Simulation summary

According to SevenNet-0 (machine-learned potential), Y4Ni4Ga in C2/m has a shear modulus (VRH average) of 14.65 GPa, an E_VRH of 41.54 GPa, a Hill-averaged Poisson ratio of 0.418, a polycrystalline longitudinal sound velocity of 4.070 km/s, an isotropic aggregate VS of 1.529 km/s and a Debye temperature ΘD from the average sound velocity of 192.1 K.
According to MACE-MPA-0 (machine-learned potential), RuNi3Al4 in P4/mmm has a shear modulus (VRH average) of 82.27 GPa, an E_VRH of 213.9 GPa, a C11 of 310.0 GPa, a C12 of 77.61 GPa, a C13 of 146.5 GPa and a C33 of 242.6 GPa.
At the PET-OMat-S (machine-learned potential) level, Zr2VCo2Cu in P2_1/m shows a shear modulus (VRH average) of 62.39 GPa, an E_VRH of 163.8 GPa, a highest phonon frequency at q = 0 for the cell used in the calculation of 302.7 1/cm, an energy per atom referenced to the C2/m atomic arrangement of -5.057 meV/atom, a Hill-averaged Poisson ratio of 0.312 and a polycrystalline longitudinal sound velocity of 5.415 km/s.
At the MACE-MPA-0 (machine-learned potential) level, ordered Zr0.5Ti0.5TaNb2Ge2 in Pmm2 shows a shear modulus (VRH average) of 62.08 GPa, an E_VRH of 165.3 GPa, a Hill-averaged Poisson ratio of 0.331, a polycrystalline longitudinal sound velocity of 5.179 km/s, an isotropic aggregate VS of 2.602 km/s and a Debye temperature ΘD from the average sound velocity of 334.3 K.